| Compound | System | Functional | Remark | Result |
|---|---|---|---|---|
| diffusion of subsurface N toward the Al-terminated RuAl(100) surface | nitrogen at 1.4 atoms per nm², moving from its lowest energy minimum at depths of 2.15 to 4.3 Å to its lowest at depths up to 2.15 Å | RPBE + harmonic transition-state theory on rescaled rev-vdW-DF2 geometries and vibrations | not checked against measurements | decimal logarithm of the rate constant k in reciprocal seconds at 200 °C -12.0; decimal logarithm of the rate constant k in reciprocal seconds at 300 °C -7.6; decimal logarithm of the rate constant k in reciprocal seconds at 400 °C -4.5 |
| the gas-phase reaction Nb(N(CH3)2)5 → NbH(N(CH3)2)4 + CH3NCH2 | - | transition-state theory on r²SCAN-D4//PBE0-D3(BJ) with Lindemann falloff | the same calculation in ωB97M-V missed its lab check on main-group rates; the saddle lies below the separated products | common logarithm of the gas-phase rate coefficient in s⁻¹ at 300 °C, N2 pressure 100 Pa -0.8 |
| inward diffusion of H at the Ir(111) surface | 1.7 H atoms/nm², from its most stable site on the surface to that up to 2.15 Å deep, no tunneling | BEEF-vdW + harmonic transition-state theory on rescaled rev-vdW-DF2 geometries and vibrations | - | decimal logarithm of the rate constant k in reciprocal seconds at 200 °C -4.5; decimal logarithm of the rate constant k in reciprocal seconds at 300 °C -1.5; decimal logarithm of the rate constant k in reciprocal seconds at 400 °C 0.6 |
| gas-phase reaction SiI3CH2CHCH2 → SiI2CHCHCH2 + HI | - | transition-state theory on r²SCAN-D4//PBE0-D3(BJ) with Lindemann falloff | the same calculation in ωB97M-V missed its lab check on main-group rates; the saddle lies below the separated products | common logarithm of the gas-phase rate coefficient in s⁻¹ at 300 °C, N2 pressure 100 Pa -10.0 |
| outward hydrogen transport at the (100)-oriented rhodium surface | H coverage 1.7 nm⁻², lowest-energy subsurface site (depth ≤ 2.15 Å) → lowest-energy adsorption site, no tunneling correction | rev-vdW-DF2 + harmonic transition-state theory | - | decimal logarithm of the rate constant k in reciprocal seconds at 200 °C 9.1; decimal logarithm of the rate constant k in reciprocal seconds at 300 °C 9.8; decimal logarithm of the rate constant k in reciprocal seconds at 400 °C 10.2 |
| inward hopping of N at the Cu (111) facet | N at 2.0 at./nm², from its strongest binding site on the surface to its strongest within 2.15 Å below it | rev-vdW-DF2 + harmonic transition-state theory | - | decimal logarithm of the rate constant k in reciprocal seconds at 200 °C 6.2; decimal logarithm of the rate constant k in reciprocal seconds at 300 °C 7.4; decimal logarithm of the rate constant k in reciprocal seconds at 400 °C 8.2 |
| the gas-phase reaction Al(N(CH3)2)2(hfac) → Al(CH3NCH2)(hfac) + HN(CH3)2 | hfac: hexafluoroacetylacetonate | transition-state theory on r²SCAN-D4//PBE0-D3(BJ) with Lindemann falloff | the same calculation in ωB97M-V missed its lab check on main-group rates; the saddle lies below the separated products | common logarithm of the gas-phase rate coefficient in s⁻¹ at 300 °C, N2 pressure 100 Pa -7.3 |
| gas-phase reaction CH3CH(CH3)NH2 → CH3CHCH2 + NH3 | - | transition-state theory on ωB97M-V//PBE0-D3(BJ) with Lindemann falloff | this method missed its lab check on main-group rates | common logarithm of the gas-phase rate coefficient in s⁻¹ at 300 °C, N2 pressure 100 Pa -12.5 |
| gas-phase reaction Nb(CH3)3Cl2 → Nb(CH2)(CH3)Cl2 + CH4 | - | transition-state theory on ωB97M(2)//PBE0-D3(BJ) with Lindemann falloff | the same calculation in ωB97M-V missed its lab check on main-group rates | common logarithm of the gas-phase rate coefficient in s⁻¹ at 300 °C, N2 pressure 100 Pa 0.4 |
| inward diffusion of H at the Si-terminated tetragonal WSi2(112) surface | the most weakly bound atom of an adsorbed layer of 9.7 H atoms/nm² (8 per cell), with the others left on the surface, from its most stable site up to 2.15 Å deep to that 2.15 to 4.3 Å deep, no tunneling | rev-vdW-DF2 + harmonic transition-state theory | not checked against measurements | decimal logarithm of the rate constant k in reciprocal seconds at 200 °C 9.9; decimal logarithm of the rate constant k in reciprocal seconds at 300 °C 10.5; decimal logarithm of the rate constant k in reciprocal seconds at 400 °C 10.9 |
| gas-phase reaction CH2F2 → CHF + HF | - | transition-state theory on CCSD(T)//PBE0-D3(BJ) with Lindemann falloff | the same calculation in ωB97M-V missed its lab check on main-group rates | common logarithm of the gas-phase rate coefficient in s⁻¹ at 300 °C, N2 pressure 100 Pa -17.2 |
| amorphous SiCN:H dielectric whose H atomic fraction is 21% (represented by Si46N32C26H28) | reaction Si-N + HF → Si-F + H-N of one molecule with one Si-N bond, one site chosen for a low TS energy: bond length 1.77 Å, Si under attack bound to 1 H and 3 N, departing N bound to 3 Si at 113° and 116° from the bond | transition-state theory on r²SCAN+rVV10 | not checked against measurements; the glass is a bond-switching model; this glass's gap and easiest reactions may be those of defects; no tunnelling or back reaction | base-10 logarithm of the unimolecular rate constant in s⁻¹ for reaction of the pre-reactive complex at 400 °C 10.0; decadic logarithm of the rate in s⁻¹, normalised per bond, with the dissolved molecules in equilibrium with 1 bar of gas at 400 °C 6.9; base-10 logarithm of the unimolecular rate constant in s⁻¹ for reaction of the pre-reactive complex at 900 °C 11.0; decadic logarithm of the rate in s⁻¹, normalised per bond, with the dissolved molecules in equilibrium with 1 bar of gas at 900 °C 6.3 |
| migration of the N atom deeper into ZrSi2 at its Si-terminated (021) surface | axes c < a < b, 1.6 N atoms/nm², from its most stable site on the surface to that up to 2.58 Å deep | r²SCAN+rVV10 + harmonic transition-state theory on rescaled rev-vdW-DF2 geometries and vibrations | not checked against measurements | decimal logarithm of the rate constant k in reciprocal seconds at 200 °C -4.1; decimal logarithm of the rate constant k in reciprocal seconds at 300 °C -1.1; decimal logarithm of the rate constant k in reciprocal seconds at 400 °C 1.0 |
| inward hopping of N at the Mo (110) facet | 5.3 nitrogen adatoms per square nanometer (3 per cell), all left on the surface but the most weakly bound, which moves from its best buried site no deeper than 2.15 Å to its best site 2.15 to 4.3 Å deep | rev-vdW-DF2 + harmonic transition-state theory | not checked against measurements | decimal logarithm of the rate constant k in reciprocal seconds at 200 °C -3.0; decimal logarithm of the rate constant k in reciprocal seconds at 300 °C -0.2; decimal logarithm of the rate constant k in reciprocal seconds at 400 °C 1.8 |
| inward hopping of B at the Pt (111) facet | 2.1 B atoms/nm², from the lowest-energy site within 2.15 Å below the surface to the lowest-energy site at a depth of 2.15–4.3 Å | RPBE + harmonic transition-state theory on rescaled rev-vdW-DF2 geometries and vibrations | not checked against measurements | decimal logarithm of the rate constant k in reciprocal seconds at 200 °C -7.4; decimal logarithm of the rate constant k in reciprocal seconds at 300 °C -3.9; decimal logarithm of the rate constant k in reciprocal seconds at 400 °C -1.4 |
| N out-diffusion at the Ni/Si-terminated NiSi(111) surface | axes b < a < c, 1.3 N atoms/nm², from its most stable site 2.15 to 4.3 Å deep to that up to 2.15 Å deep | BEEF-vdW + harmonic transition-state theory on rescaled rev-vdW-DF2 geometries and vibrations | not checked against measurements; a whole plane shifted sideways, so it may depend on the slab's size | decimal logarithm of the rate constant k in reciprocal seconds at 200 °C 4.1; decimal logarithm of the rate constant k in reciprocal seconds at 300 °C 5.7; decimal logarithm of the rate constant k in reciprocal seconds at 400 °C 6.8 |